Calculated properties

rev-vdW-DF2//r²SCAN+rVV10 run on α-cristobalite SiO2(101) with 4.9 single silanols per nm², reaction O-H* + SiMe3(NHSiMe3) + MeNH2 → O-SiMe3* + SiMe3(NH2) + MeNH2 (first ligand exchange), 1.63 nm² cell (remark: not checked against measurements; the by-product is still bonded) finished: reaction energy (from the separated reactants to the adsorbed products, before desorption) = -0.85 eV, desorption energy of both gaseous products = 0.19 eV
DFT (r2SCAN) run on palladium silicide (space group P-62m, no. 189), substitutional Hf on the Si site, most stable of the symmetry-inequivalent sites finished: Bader charge of Hf = 1.82 e, magnetic moment of Hf = 0 μB, relaxation volume = 10.7 Å³, shortest Hf-Pd distance = 2.57 Å
HSE06-D3(BJ)//r²SCAN+rVV10 run on bare β-Si3N4(0001), reaction SiH2(NEt2)2 → SiH2(NEt2)* + NEt2* (dissociative adsorption), A_cell = 1.50 nm² (remark: not checked against measurements; other bonds change too) finished: reaction energy (from the separated reactants to the product) = -6.03 eV
r²SCAN+rVV10 run on polar orthorhombic (Pca21) Hf0.5Zr0.5O2 with Ga on 12.5% of the cation sites and compensating vacancies on 3.12% of the O sites, (111) film at +2% biaxial strain, one quasi-random Hf14Zr14Ga4O62 cell, uniform polarization reversal through the tetragonal structure (remark: not checked against measurements; the polar phase is strongly distorted; the tetragonal structure is distorted; the reversed state isn't stable) finished: barrier to reach the tetragonal phase = 9.4 meV per formula unit